First-principles data

1. BiY3O7 (P-1, #2): DFT (r2SCAN) static dielectric constant 17.5
2. InBi2S4 (Pbam, #55): DFT (r2SCAN) states at Fermi level with spin-orbit coupling 0.51 per eV per atom
3. Ga4CdAs4S (R3m, #160): DFT (r2SCAN) largest Pockels coefficient 3.21 pm/V, largest n3r 109 pm/V, largest n3r over the permittivity along the field 8.39 pm/V
4. NiAs2O6 (P-31m, #162): r2SCAN+U rms displacement at 298 K (Ni, c) 0.068 Å, rms displacement at 298 K (Ni, perpendicular to c) 0.066 Å, rms displacement at 298 K (As, c) 0.060 Å, rms displacement at 298 K (As, perpendicular to c) 0.049 Å, rms displacement at 298 K (O, c) 0.068 Å, rms displacement at 298 K (O, perpendicular to c) 0.063 Å
5. Be3P2 (triberyllium diphosphide) (P4_2/nmc, #137), at 300 K: DFT (r2SCAN) frequency below which heat is carried (50%) 111 cm-1, frequency below which heat is carried (90%) 210 cm-1
6. LaGeBO5 (LBGO) (P3_1, #144), holes in the valence band: r2SCAN with spin–orbit coupling Seebeck coefficient at 600 K (doping 1e+18 per cm³) 748 μV/K, Seebeck coefficient at 600 K (doping 1e+19 per cm³) 550 μV/K, Seebeck coefficient at 600 K (doping 1e+20 per cm³) 351 μV/K, Seebeck coefficient at 600 K (doping 1e+21 per cm³) 142 μV/K
7. ordered Ba0.5Sr1.5Ge (Pmc2_1, #26), at 600 K: DFT (r2SCAN) cubic forces at classical thermal displacements percent of harmonic 26, four phonon percent of heat carrying phonons scattering 21, tunnelling percent of conductivity 43
8. VGaZnO4 (C2/m, #12): r2SCAN+U (remark: without LO-TO splitting) highest zone-center phonon 683 cm-1
9. RbAgN2O6 (P2_1/c, #14): DFT (r2SCAN) rms displacement along one axis at 0 K (Rb) 0.054 Å, rms displacement along one axis at 0 K (Ag) 0.054 Å, rms displacement along one axis at 0 K (N) 0.062 Å, rms displacement along one axis at 0 K (O) 0.079 Å
10. Ca2P2S6 (P2_1/c, #14), CB electrons: HSE06 with spin–orbit coupling Seebeck coefficient at 600 K (doping 1e+18 per cm³) -733 μV/K, Seebeck coefficient at 600 K (doping 1e+19 per cm³) -535 μV/K, Seebeck coefficient at 600 K (doping 1e+20 per cm³) -339 μV/K, Seebeck coefficient at 600 K (doping 1e+21 per cm³) -154 μV/K
11. In2Sr3O6 (I4/mmm, #139): hybrid DFT (HSE06) electronic permittivity 3.67, refractive index 1.92, birefringence 0.060, reflectance below the gap 0.099, electronic polarisability 19.4 Å³ per formula unit
12. zircon-type samarium orthovanadate, at 600 K: DFT (r2SCAN) median free path (heat carriers) 19 nm, median speed (heat carriers) 3.3 km/s, median lifetime (heat carriers) 5.3 ps